Simulation summary

formula & symmetry & case & method & result & lab value \\
\hline
Al2SrO4 & C2, No. 5 & ε_biax = +1.5% in the (010) plane & DFT (PBEsol) & softest optical mode frequency at q = 0 (negative if unstable) 71.35 cm-1; direction-averaged optical dielectric constant 2.949; isotropically averaged refractive index n(λ → ∞) 1.717 & unstrained Al2SrO4 (P21): refractive index = 1.663 (at 589 nm, greatest principal value) \\
Cu2CdI4 & P-42m & - & HSE06 hybrid DFT & calculated minimum direct band gap 2.440 eV & - \\